Simulation summary

RPBE on r2SCAN geometries predicts that Ag substituted at the Pd position in non-crystalline Pd80Si20 (mean of the per-site values) (remark: not checked against measurements; a learned potential made the glass; only 2 sites gave a value; sites were chosen for an easy hop of the host's atom) has a ΔE‡ for the hop into a neighboring Pd vacancy of 0.21 eV.